{"compound": "orthorhombic Ti3Sn", "space_group": "Cmcm", "method": "DFT (PBEsol)", "mean atomic volume [A^3/atom]": 17}
{"compound": "(11-20) trigonal Co3PdNi2 surface", "space_group": "P3m1", "system": "5.1 Å film", "method": "DFT (r2SCAN)", "total magnetic moment per atom [μB per atom]": 1.3}
{"compound": "tetragonal ordered Ta0.5Nb0.5Mo", "space_group": "P4/mmm", "system": "W at the Mo position, 25% W", "method": "r2SCAN+SOC", "density of states within about 0.4 eV of the Fermi energy [states/eV per atom]": 0.708}
{"compound": "monoclinic MgZrTiO5", "space_group": "Cm", "system": "neutral missing Zr atom (site 2 of 2), 48-atom cell, from the pure elements", "method": "r2SCAN+D3(BJ)-ATM", "E_form [eV]": 17.1}
{"compound": "monoclinic Sb4S2SeTe3", "space_group": "Cm", "method": "mTASK", "hole conductivity effective mass (directional harmonic mean) [m_0]": 0.324}
{"compound": "Hf3Ti2S4Se6", "system": "vanadium at the Ti position (next to 1 S and 5 Se) in a sheet, 1 in 4", "method": "DFT (r2SCAN)", "remark": "doubtful: the moment doesn't fit the electron count, so bands are partly filled on this k-mesh", "computed highest occupied to lowest unoccupied eigenvalue gap [eV]": 0.000}
{"compound": "Ti5Mo", "space_group": "P-1", "method": "hybrid DFT (HSE06)", "density of states within about 0.2 eV of the Fermi energy [states/eV per atom]": 0.765}
{"compound": "Ti5TaRu6", "space_group": "Immm", "system": "(001) surface, 19.5 Å film", "method": "PET-OMat-S (machine-learned potential)", "surface formation energy [J/m^2]": 2.4}
{"compound": "(11-20) trigonal ordered In0.25Al0.75As surface", "space_group": "P3m1", "system": "8.2 Å film", "method": "DFT (PBEsol)", "electron affinity [eV]": 3.9}
{"compound": "InAl2N3", "space_group": "R3", "system": "Sn substituting for Al (site 2 of 2), 1 in 8", "method": "Hartree-Fock", "remark": "doubtful", "computed widest gap in the density of states around EF [eV]": 5.068, "computed highest occupied to lowest unoccupied eigenvalue gap [eV]": 5.068}
{"compound": "trigonal Ca2MnBr6", "space_group": "P-31m", "method": "BEEF-vdW", "max. atomic spin moment ms [μB]": 4.457}
{"compound": "monoclinic Ba2SrCaSe2S2", "space_group": "P2/m", "method": "DSH", "computed band gap [eV]": 3.7}